Computed values

Formula, Space group, System, Method, ΘD (elastic) [K]
SrCu2S2, I4/mmm, -, DFT (PBEsol), 309.6
Cu2AuIn4, C2/m, -, DFT (PBEsol), 211.9
Al2STe2, Imm2, -, r2SCAN meta-GGA, 229.2
Zr3CuAs, Cmcm, -, DFT (PBEsol), 288.2
Ga3AlN3P, Pm, -, PET-MAD-S 1.6 (machine-learned potential), 575.4
Ti5NbIr6, Immm, on the lattice of Ti5NbCo6, r2SCAN meta-GGA, 453.3
ordered In0.5Ga0.5P0.5Sb0.5, P2221, -, optPBE-vdW, 254.0
VCrAs2, Pmc21, -, r2SCAN meta-GGA, 495.7
ordered In0.5Al0.5P0.5Sb0.5, P3m1, -, r2SCAN meta-GGA, 289.3
Ta6Te, C2/c, -, DFT (PBEsol), 228.8
Ga2PN, Pmc21, -, DFT (PBEsol), 491.8
ordered NaIn0.5Al0.5Se2, I-4, -, DFT (PBEsol), 159.0
YZrN2, P4/mmm, -, r2SCAN meta-GGA, 675.4
Ni3AgSn2Sb, Cm, -, HSE06 hybrid DFT, 273.1
CaB2O4 (calcium metaborate), I4/m, -, DFT (PBEsol), 609.9
RbCdCl2Br, P4/mmm, -, DFT (PBEsol), 203.2